r2SCAN-L gives orthorhombic GeRu4Si3Sr2 (Amm2) (under 10 GPa) a volume per atom of 17.0 Å³ per atom. SCAN gives tetragonal ordered Hf1.5Ti0.5Rh (P4mm) (-1.5% (001) biaxial strain) a volume per atom of 17.2 Å³ per atom.